Simulation summary

Q: What does PBEsol give for a neutral palladium-site vacancy (10-fold site) in a sheet of Pd$_{5}$SnTe$_{2}$ (32-site supercell) (remark: doubtful)?
A: The work function φ is 4.5 eV.

Q: What does vdW-DF-cx give for the (11$\bar{2}$0) surface plane of CsSnSbBr$_{6}$ (P312) (d$_{slab}$ = 3.7 Å)?
A: The E$_{vac}$ − E$_{CBM}$ is 3.8 eV.

Q: What does PBEsol give for La3PAs2 (Immm)?
A: The average DOS within approximately ±0.4 eV of the Fermi level is 0.182 states/eV per atom.

Task: estimate the HSE06 result for AcLaTl$_{2}$Te$_{2}$Se$_{2}$ (P2/m).
Answer: calculated band gap 1.9 eV